[HSE06 ΔSCF on r2SCAN+rVV10 geometries] hydroxylated m-HfO2(-111) slab with 2.3 singly coordinated and 2.3 bridge-bonded OH groups per nm² of surface, surface Hf atom (bonded to 6 O, and to F of the adsorbate; 1.8 Å below the adsorbate-free surface's top heavy atom) beside intact adsorbed SF4, coverage 0.76 × 10¹⁴ cm⁻² (remark: its lab check passed, but had no case like this; partly dissociated, with a bond stretched by over 18%; at best metastable, as a reacted form is lower; less sure for a transition metal in a compound): Hf 4f7/2 binding energy shift relative to the substrate peak = 0.19 eV